Simulation summary

Calculations on the band of the O-H stretch of OH bonded to Hf (the lower in wavenumber of 2 such; one mode per cell) at the reacting site after the step O-HfCl2(OH)* + H2O → O-HfCl(OH)2* + HCl (earlier: HfCl4 binds at O-H and loses Cl as HCl, then H2O replaces the grafted group's Cl with OH, releasing HCl) on SiO2(101) (α-cristobalite, 4.9 single silanols/nm²) (1.6 nm² cell) with rev-vdW-DF2 (remark: not checked against measurements; the product may have lower forms) yield an integrated IR absorption intensity per cell, polarised along the surface normal of 20 km/mol.